Calculated properties

At the HSE06 (relaxed in HSE06) level, oxygen interstitial (O_i) in amorphous Ga-Zn oxide with Ga:Zn = 1:2 (local structure when q = 0: peroxide unit, one O bound to Ga/Zn at 1.89/1.98 Å, the other to Zn/Zn at 1.96/1.98 Å) (remark: a learned potential made the glass; not checked against measurements, and a related check on crystals missed; one site in one model) shows a (0/-1) acceptor level below the conduction band of 1.19 eV, a (-1/-2) double acceptor level below the conduction band of 1.49 eV, a (0/-2) transition level above the valence band of 1.61 eV, a (0/-1) acceptor level above the valence band of 1.75 eV and a (-1/-2) double acceptor level above the valence band of 1.46 eV.

According to HSE06, N_O in amorphous In-Ga-Zn-O (In:Ga:Zn = 2:1:1) (O site, originally CN = 4 with r(Zn–O) = 1.99, 2.02 Å and r(In–O) = 2.15, 2.17 Å) (remark: a learned potential made the glass; not checked against measurements, and a related check on crystals missed; the RPA puts such levels lower in energy; one site in one model) has a (+1/-1) transition level below the conduction band of 1.21 eV.